Computed values

PBEsol gives the band of the umbrella of CH3 bonded to Si (one mode per cell) at the reacting site after the step SiH3CH3(g) → SiH2CH3* + H* (at neighbouring atoms of two dimers in one row (bare Ge and bare Ge)) on Si(001)-2×1 surface without adsorbates (2.4 nm² cell) (remark: not checked against measurements; the product may have lower forms; rough, from few k-points) an IR intensity per cell summed over both in-plane directions of 29 km/mol.